Formula  Case  Theory  Remark  Shortest Mn-N distance from the solute [Å]  Shortest Mn-Ru distance from the solute [Å]  Shortest Mn-Al distance from the solute [Å]  Bader charge of the Mn solute [e]  Hirshfeld magnetic moment of the Mn solute [μB]  Voronoi volume of the Mn solute [Å³]
Mn at the coincidence interface of Ru(0001) with N-terminated wurtzite AlN(000-1)  most stable site, one solute atom per 0.76 nm², matched at 4:3 surface cells, rotated by 30°, AlN strained by 0.5% and 0.5%  DFT (r2SCAN)  an idealized interface, with no sites tried inside the AlN  2.53  2.57  2.98  0.92  3.69  13.6